DFT results

formula	symmetry	case	method	remark	result
titanium trialuminide	I4/mmm	free-standing wire, 1.58 nm across and running along [100],, D0₂₂ phase, 48 atoms per 1D cell, Al₃₆Ti₁₂, 300 K, j ∥ wire axis	PBEsol on rescaled r2SCAN geometries	not checked against measurements; functionals differ widely on its moments	ballistic conductance 9.40 G₀; area-normalized ballistic conductance 0.372 ×10¹⁵ S/m²; ratio of ballistic conductance per cross-sectional area to that of the bulk 0.677; conductivity relative to bulk at the same constant relaxation time 0.294; majority-spin ballistic conductance fraction G_maj/(G_maj + G_min) 52 %
a-As₂Se₃	-	reaction As-Se + HCl → As-Cl + H-Se of one molecule with one As-Se bond, local geometry of one site selected for a low transition state: As–Se 2.42 Å, As–Se–As 105°, 3 Se nearest neighbours at the attacked As, 2 As at the leaving Se	r2SCAN+rVV10	a learned potential made the glass; the attacked bond doesn't fully break	zero-point energy (ZPE) contribution to the transition state energy, referenced to the isolated molecule and the empty glass 0.01 eV; ΔE_ZPE for the reaction (starting from the free gas and the empty glass) 0.03 eV